First-principles data

r²SCAN+rVV10 gives amorphous SiOxNy (N/(N+O) = 0.46) (remark: a learned potential made the glass) a density of 2.657 g/cm³, a modulus of elasticity of 152 GPa, a cation coordination number (mean) of 3.99, an average bond length d_avg of 1.690 Å and a formation energy per atom of -1.96 eV per atom.
r²SCAN+rVV10 gives amorphous Zn₀.₆₆Ga₀.₃₄O₁.₁₇ (remark: a learned potential made the glass) a density of 5.333 g/cm³, a modulus of elasticity of 91.1 GPa, a cation coordination number (mean) of 4.24, an average bond length d_avg of 1.949 Å and a formation energy per atom of -1.71 eV per atom.
r²SCAN+rVV10 gives amorphous Zr₀.₃₇La₀.₂₈Si₀.₂₂Hf₀.₁₃O₁.₈₆ (remark: a learned potential made the glass) a density of 5.487 g/cm³, a modulus of elasticity of 104 GPa, a cation coordination number (mean) of 5.94, an average bond length d_avg of 2.176 Å and a formation energy per atom of -3.56 eV per atom.
r²SCAN+rVV10 predicts that amorphous Al₀.₈₇Zr₀.₁₃O₁.₅₆₅ (remark: a learned potential made the glass) has a density of 3.573 g/cm³, a modulus of elasticity of 157 GPa, a cation coordination number (mean) of 4.87, an average bond length d_avg of 1.869 Å and a formation energy per atom of -3.29 eV per atom.
r²SCAN+rVV10 predicts that amorphous Ta₀.₅₂Ba₀.₁₉Ti₀.₁₇W₀.₁₂O₂.₁₉ (remark: a learned potential made the glass) has a density of 6.501 g/cm³, a modulus of elasticity of 70.6 GPa, a cation coordination number (mean) of 6.02, an average bond length d_avg of 2.159 Å and a formation energy per atom of -3.04 eV per atom.
r²SCAN+rVV10 predicts that amorphous Hf58Ta29Zr7Al6 oxide (remark: a learned potential made the glass) has a density of 8.464 g/cm³, a modulus of elasticity of 131 GPa, a cation coordination number (mean) of 6.20, an average bond length d_avg of 2.066 Å and a formation energy per atom of -3.47 eV per atom.
r²SCAN+rVV10 gives amorphous In76Ga24 oxide (remark: a learned potential made the glass) a density of 6.542 g/cm³, a modulus of elasticity of 108 GPa, a cation coordination number (mean) of 5.42, an average bond length d_avg of 2.111 Å and a formation energy per atom of -1.82 eV per atom.
r²SCAN+rVV10 gives amorphous Se₆₅Si₃₅ (remark: a learned potential made the glass) a density of 3.271 g/cm³, a modulus of elasticity of 15.0 GPa, a mean coordination number of 2.70, an average bond length d_avg of 2.295 Å and a formation energy per atom of -0.376 eV per atom.
r²SCAN+rVV10 predicts that amorphous Hf₀.₅₈Al₀.₂₂Zr₀.₂O₁.₈₉ (remark: a learned potential made the glass) has a density of 7.623 g/cm³, a modulus of elasticity of 150 GPa, a cation coordination number (mean) of 6.11, an average bond length d_avg of 2.066 Å and a formation energy per atom of -3.62 eV per atom.
r²SCAN+rVV10 predicts that amorphous Ge42P14Te44 (remark: a learned potential made the glass) has a density of 5.214 g/cm³, a modulus of elasticity of 31.3 GPa, a mean coordination number of 2.97, an average bond length d_avg of 2.612 Å and a formation energy per atom of 0.0790 eV per atom.
r²SCAN+rVV10 predicts that amorphous Ga₈Se₅₇Te₃₅ (remark: a learned potential made the glass) has a density of 4.959 g/cm³, a modulus of elasticity of 17.4 GPa, a mean coordination number of 2.28, an average bond length d_avg of 2.536 Å and a formation energy per atom of -0.0377 eV per atom.
DFT-r2SCAN predicts that amorphous Co₂₁Fe₆₃Ta₇Zr₉ (remark: a learned potential made the glass) has a density of 8.660 g/cm³, a mean coordination number of 12.7, an average bond length d_avg of 2.663 Å and a formation energy per atom of 0.0507 eV per atom.
DFT-r2SCAN gives amorphous Co56Ni33P11 (remark: a learned potential made the glass) a density of 8.477 g/cm³, a mean coordination number of 12.1, an average bond length d_avg of 2.482 Å and a formation energy per atom of -0.0172 eV per atom.
r²SCAN+rVV10 predicts that amorphous Ge₀.₆₄Zr₀.₂₁Ti₀.₀₉Bi₀.₀₆O₁.₉₇ (remark: a learned potential made the glass) has a density of 4.473 g/cm³, a modulus of elasticity of 65.2 GPa, a cation coordination number (mean) of 4.66, an average bond length d_avg of 1.902 Å and a formation energy per atom of -2.24 eV per atom.
r²SCAN+rVV10 predicts that amorphous Hf₀.₆₂Y₀.₂Mg₀.₁₈OxNy (N/(N+O) = 0.3) (remark: a learned potential made the glass) has a density of 7.978 g/cm³, a modulus of elasticity of 154 GPa, a cation coordination number (mean) of 5.80, an average bond length d_avg of 2.157 Å and a formation energy per atom of -3.01 eV per atom.
r²SCAN+rVV10 gives amorphous Ta₀.₆₆Hf₀.₁₈Sr₀.₁₁Sc₀.₀₅O₂.₁₉₅ (remark: a learned potential made the glass) a density of 7.452 g/cm³, a modulus of elasticity of 87.1 GPa, a cation coordination number (mean) of 5.93, an average bond length d_avg of 2.074 Å and a formation energy per atom of -3.22 eV per atom.
r²SCAN+rVV10 gives amorphous Hf59La20Si11Al10 oxynitride with 45% N (remark: a learned potential made the glass) a density of 7.818 g/cm³, a modulus of elasticity of 130 GPa, a cation coordination number (mean) of 5.66, an average bond length d_avg of 2.182 Å and a formation energy per atom of -2.67 eV per atom.
r²SCAN+rVV10 predicts that amorphous Si₀.₇Ca₀.₃OxNy (N/(N+O) = 0.34) (remark: a learned potential made the glass) has a density of 2.837 g/cm³, a modulus of elasticity of 112 GPa, a cation coordination number (mean) of 4.67, an average bond length d_avg of 1.987 Å and a formation energy per atom of -2.45 eV per atom.
a learned potential gives amorphous Si₀.₄₄Y₀.₂₈Mg₀.₂Al₀.₀₈OxNy (N/(N+O) = 0.17) a density of 3.544 g/cm³, a number density of atoms of 78.67 atoms/nm³ and a mean coordination number (CN) of cations of 4.922.
r²SCAN+rVV10 gives amorphous Si₀.₅₆Mg₀.₃₂Ba₀.₁₂OxNy (N/(N+O) = 0.46) (remark: a learned potential made the glass) a density of 3.318 g/cm³, a modulus of elasticity of 108 GPa, a cation coordination number (mean) of 4.63, an average bond length d_avg of 2.049 Å and a formation energy per atom of -2.13 eV per atom.
r²SCAN+rVV10 gives amorphous Zr₀.₅₉Ta₀.₃₁Sc₀.₁O₂.₁₀₅ (remark: a learned potential made the glass) a density of 6.189 g/cm³, a modulus of elasticity of 115 GPa, a cation coordination number (mean) of 6.21, an average bond length d_avg of 2.080 Å and a formation energy per atom of -3.45 eV per atom.
r²SCAN+rVV10 predicts that amorphous Si₀.₅₄P₀.₂₈Ti₀.₁₁B₀.₀₇O₂.₁₀₅ (remark: a learned potential made the glass) has a density of 2.325 g/cm³, a modulus of elasticity of 52.8 GPa, a cation coordination number (mean) of 4.07, an average bond length d_avg of 1.621 Å and a formation energy per atom of -2.74 eV per atom.
r²SCAN+rVV10 gives amorphous Sb18As16Ga7Se59 (remark: a learned potential made the glass) a density of 4.846 g/cm³, a modulus of elasticity of 18.8 GPa, a mean coordination number of 2.60, an average bond length d_avg of 2.518 Å and a formation energy per atom of -0.205 eV per atom.
r²SCAN+rVV10 gives amorphous Ge30As25Se45 (remark: a learned potential made the glass) a density of 4.565 g/cm³, a modulus of elasticity of 25.5 GPa, a mean coordination number of 2.82, an average bond length d_avg of 2.431 Å and a formation energy per atom of -0.0921 eV per atom.
r²SCAN+rVV10 predicts that amorphous Al60B40 oxide (remark: a learned potential made the glass) has a density of 2.673 g/cm³, a modulus of elasticity of 105 GPa, a cation coordination number (mean) of 4.01, an average bond length d_avg of 1.676 Å and a formation energy per atom of -2.93 eV per atom.
r²SCAN+rVV10 gives amorphous Hf₀.₇₁La₀.₁₇Al₀.₁₂O₁.₈₅₅ (remark: a learned potential made the glass) a density of 8.292 g/cm³, a modulus of elasticity of 134 GPa, a cation coordination number (mean) of 6.34, an average bond length d_avg of 2.171 Å and a formation energy per atom of -3.70 eV per atom.
r²SCAN+rVV10 gives amorphous Sn₀.₄₅Zn₀.₂₆In₀.₁₈Ga₀.₁₁O₁.₅₉₅ (remark: a learned potential made the glass) a density of 6.333 g/cm³, a modulus of elasticity of 117 GPa, a cation coordination number (mean) of 5.36, an average bond length d_avg of 2.056 Å and a formation energy per atom of -1.76 eV per atom.
r²SCAN+rVV10 predicts that amorphous Si87Al13 oxynitride with 87% N (remark: a learned potential made the glass) has a density of 3.033 g/cm³, a modulus of elasticity of 239 GPa, a cation coordination number (mean) of 4.02, an average bond length d_avg of 1.747 Å and a formation energy per atom of -1.32 eV per atom.
r²SCAN+rVV10 gives amorphous Ge₅Se₉₅ (remark: a learned potential made the glass) a density of 4.189 g/cm³, a modulus of elasticity of 11.6 GPa, a mean coordination number of 2.10, an average bond length d_avg of 2.362 Å and a formation energy per atom of 0.0504 eV per atom.
r²SCAN+rVV10 predicts that amorphous Ge₅Se₆₀Si₃₅ (remark: a learned potential made the glass) has a density of 3.319 g/cm³, a modulus of elasticity of 16.9 GPa, a mean coordination number of 2.77, an average bond length d_avg of 2.318 Å and a formation energy per atom of -0.326 eV per atom.
r²SCAN+rVV10 gives amorphous Si₀.₇₉Al₀.₂₁OxNy (N/(N+O) = 0.27) (remark: a learned potential made the glass) a density of 2.556 g/cm³, a modulus of elasticity of 114 GPa, a cation coordination number (mean) of 4.03, an average bond length d_avg of 1.690 Å and a formation energy per atom of -2.40 eV per atom.
r²SCAN+rVV10 predicts that amorphous Si65Ca26Zr9 oxynitride with 44% N (remark: a learned potential made the glass) has a density of 3.096 g/cm³, a modulus of elasticity of 126 GPa, a cation coordination number (mean) of 4.76, an average bond length d_avg of 2.002 Å and a formation energy per atom of -2.29 eV per atom.